Formula; Space group; Method; Result
AgPt2La2; P4/mbm; DFT (r2SCAN); "La 5d partial density of states at the Fermi level per eV per La atom 1.07; La 4f partial density of states at the Fermi level per eV per La atom 0.091; Pt 5d partial density of states at the Fermi level per eV per Pt atom 0.14; Ag 4d partial density of states at the Fermi level per eV per Ag atom 0.030"
OsZrGe; P-62m; DFT (r2SCAN); "Zr 4d partial density of states at the Fermi level per eV per Zr atom 0.50; Os 5d partial density of states at the Fermi level per eV per Os atom 0.55; Ge 4s partial density of states at the Fermi level per eV per Ge atom 0.018; Ge 4p partial density of states at the Fermi level per eV per Ge atom 0.18"